First-principles data

Mg3Ru2 in P4132 by PBEsol (remark: doubtful: it includes the strain energy of another functional's geometry) → formation enthalpy -0.08 eV atom⁻¹
chalcopyrite magnesium silicon nitride(110) in I4̄2d, d_slab = 9.8 Å by LDA → conduction band minimum below the vacuum level 2.85 eV
Hf₄Zr₂Ni₃Pt₃Ge₆ in Pmm2 by PBEsol → formation enthalpy -0.89 eV atom⁻¹
ordered HgSe₀.₅Te₀.₅(112̄0) in R3m, d_slab = 9.1 Å by RPBE → ionization potential 4.96 eV
AgBP₂S₆ in C2, 2D form, 1 monolayer by r2SCAN+rVV10 → ionization potential 5.91 eV
2H-tantalum disulfide in P6₃/mmc, 2D form, 1 monolayer by r2SCAN → density of states N(E) averaged over approximately E_F ± 0.2 eV 0.721 states/eV per atom
ordered In₀.₅Ga₀.₅Bi(112̄0) in P3m1, d_slab = 6.9 Å by PBEsol → ionization potential 4.48 eV
tetragonal zirconium trialuminide, Zr_Al⁰ defect (site 2 of 3), Zr-rich limit, 32-atom supercell by r2SCAN (remark: doubtful: it includes the strain energy of another functional's geometry) → defect formation energy 0.27 eV